Simulation summary

DFT (PBEsol) run on ZrNiSi3 (P2/m) finished: electronic density of states near the Fermi level (within about 0.2 eV) = 0.200 states/eV per atom, Hill-averaged shear modulus GH = 96.84 GPa, Young's modulus (Voigt–Reuss–Hill average) = 241.4 GPa, νH = 0.246, longitudinal wave speed cL in a polycrystal = 7.389 km/s, polycrystalline transverse sound velocity = 4.287 km/s
DFT (r2SCAN) run on CuBeSe2 (I-42d) finished: electronic density of states near the Fermi level (within about 0.2 eV) = 0.678 states/eV per atom
HSE06+D3(BJ) run on ScBN2 (P21/m) finished: electronic density of states near the Fermi level (within about 0.2 eV) = 0.159 states/eV per atom
DFT (PBEsol) run on Mg4IrCu3 (P4/mmm) finished: electronic density of states near the Fermi level (within about 0.2 eV) = 0.397 states/eV per atom
LDA (VWN) run on Ta3Hg (Pm-3n) (remark: doubtful) finished: electronic density of states near the Fermi level (within about 0.2 eV) = 1.563 states/eV per atom
DFT (r2SCAN) run on Ru5Al3 (Cmmm), on the lattice of Ni5Al3 finished: electronic density of states near the Fermi level (within about 0.2 eV) = 1.006 states/eV per atom
DFT-LDA run on TaW8 (I4/mmm) finished: electronic density of states near the Fermi level (within about 0.2 eV) = 0.422 states/eV per atom
hybrid DFT (HSE06) run on Y4Hf3 (I4/mmm), +2% biaxial strain in the (001) plane (remark: doubtful: the average over energy may be far from the value at the Fermi level itself, and can even change the other way) finished: electronic density of states near the Fermi level (within about 0.2 eV) = 1.132 states/eV per atom
DFT (PBEsol) run on MnWN2 (P6_3/mmc) finished: electronic density of states near the Fermi level (within about 0.2 eV) = 0.408 states/eV per atom, largest atomic spin magnetic moment = 2.367 μB, MAE (positive for easy axis) = -0.167 meV per atom, K_MCA (> 0 for an easy axis) = -2.894 MJ/m³, orbital moment m_orb of the most strongly magnetic element = 0.027 μB, Hill-averaged shear modulus GH = 189.0 GPa
SCAN+rVV10 run on CoFe3Ni4 (P4/mmm) finished: electronic density of states near the Fermi level (within about 0.2 eV) = 0.714 states/eV per atom, spin polarisation of the electronic states near the Fermi level = -62.56 %, largest atomic spin magnetic moment = 2.907 μB
MS-B86bl run on Pt5Al (Cmmm) (remark: doubtful: the average over energy may be far from the value at the Fermi level itself, and can even change the other way) finished: electronic density of states near the Fermi level (within about 0.2 eV) = 0.796 states/eV per atom
WC run on Co3GeSi (Cmcm), -2.4% biaxial strain in the (001) plane finished: electronic density of states near the Fermi level (within about 0.2 eV) = 0.586 states/eV per atom, spin polarisation of the electronic states near the Fermi level = -6.65 %, largest atomic spin magnetic moment = 0.533 μB